DFT results

Mn3Fe3Ni4 (P4/mmm), (110) surface, 6.9 Å film
functional: DFT-PBEsol
WF: 4.63 eV

Y4AlSe2 (P21/m), neutral Y vacancy (next to 2 Al and 2 Se), 28-atom cell
functional: DFT (LDA)
density of states within about 0.4 eV of the Fermi energy: 0.715 states/eV per atom

NiCo₂AgF₈, film with its surfaces parallel to the (010) planes, thickness ≈ 10 Å, indices referred to the ordered cell
functional: DFT-PBEsol
remark: not the ground state
net spin moment: 0.75 μB/atom

Pb₂V₆O (P-3m1)
functional: DFT (LDA)
calculated band gap Eg: 0.00 eV